First-principles data

[r2SCAN] Mo2GaC, (10-10) film, about 8 Å thick: work function = 4.3 eV
[r2SCAN] trigonal Ca₃ZnAl₃Ge₂ in P31m, No. 157, Cu incorporated on the Ge sublattice (Cu_Ge), 1 in every 6 substituted: lattice constant a = 7.044 Å, lattice constant c = 4.335 Å, mean distance from the doped site to its 9 nearest neighbours = 2.903 Å, change in volume per atom = -0.486 %
[PBEsol] rhombohedral Sc₄Rh₂NiGa(101̄0) surface in R3̄m, No. 166, d_slab = 3.9 Å: calculated band gap = 0.0 eV
[HSE06] monoclinic Ni₄Co₃In₃ in P2/m, No. 10: net moment = 0.8 μB per atom
[HSE12s] ZrNbCN in Pmm2: density of states within about 0.4 eV of the Fermi level = 0.270 states/eV per atom
[rev-vdW-DF2] trigonal Zr₆AuSn₂ in P31m, No. 157, neutral interstitial Sn (Snᵢ), 27-atom cell, μi = μi(pure element) (remark: doubtful: it includes the strain energy of another functional's geometry): defect formation energy = 2.3 eV
[BEEF-vdW] monoclinic Zr₄ZnIn(110) surface in C2/m, No. 12, d_slab = 14.5 Å: density of states within about 0.2 eV of the Fermi level = 0.790 states/eV per atom
[PBEsol] cubic SrGeS₃ in Pm3̄m, No. 221: Poisson's ratio (Hill average) = 0.291, longitudinal speed of sound in a polycrystal = 5.373 km/s, transverse speed of sound in a polycrystal = 2.917 km/s, elastic Debye temperature = 348.6 K
[r2SCAN] tetragonal Sr₃Ga₂O₆(101) surface in I4/mmm, No. 139, d_slab = 3.8 Å: ionization potential = 5.4 eV
[HSE12s] tetragonal BaMgAg(100) surface in P4/nmm, No. 129, d_slab = 4.7 Å (remark: doubtful: it includes the strain energy of another functional's geometry): surface energy = 0.5 J/m²
[SevenNet-0 (machine-learned potential)] YScZn6 in P4/mmm, neutral Zn vacancy (next to 2 Sc, 4 Y and 8 Zn), 32-atom cell, from the pure elements: defect formation energy = 1.3 eV
[PBEsol] chalcopyrite silver aluminum sulfide, Mo incorporated on the Al sublattice (Mo_Al), 1 in every 10 substituted: net spin moment of the cell = 1 μB, largest spin moment on one atom = 0.568 μB
[PBEsol] Ba2ZnO3 in C2/c, Cs substituting for Ba (site 1 of 2), 1 in 8: substitution energy = 4.0 eV
[WC] Co2B in I4/mcm, V substituting for Co, 25% V: density of states within about 0.4 eV of the Fermi level = 0.970 states/eV per atom, spin polarisation near the Fermi level = -14.48 %, net spin moment of the cell = 2.439 μB, largest spin moment on one atom = 0.885 μB
[LDA] tetragonal CaZrP(100) surface in P4/nmm, No. 129, d_slab = 14.4 Å (remark: doubtful: it includes the strain energy of another functional's geometry): surface energy = 1.4 J/m²
[PBEsol] orthorhombic TiRu₃Al₂ in Cmmm, No. 65: energy of formation = -0.7 eV per atom